Q: What does DFT-PBEsol give for Al11InSb12 in No. 8?
A: The average volume per atom is 22.9 A^3/atom.

Task: estimate the PET-MAD-S 1.6 (machine-learned potential) result for SrRh2Zn in No. 166.
Answer: average volume per atom 21.9 A^3/atom

Task: estimate the DFT-HSE06 result for SrAgAl5Ga in No. 99.
Answer: average volume per atom 20.4 A^3/atom

Q: What does DFT-PBEsol give for PuIn in P4/mmm?
A: The average volume per atom is 23.8 A^3/atom.